DFT results

* Cl1 Ga1 I1 (C2/m): r2SCAN+rVV10 electron effective mass m* 0.77 m₀
* Hf1 O6 Si2 (C2/c): DFT-r2SCAN electron effective mass m* 5.50 m₀
* Br5 Mg1 Mn1 Rb1 (C2/c): r2SCAN+U+rVV10 electron effective mass m* 0.59 m₀
* B2 Ba2 O5 (Immm): DFT-r2SCAN electron effective mass m* 0.58 m₀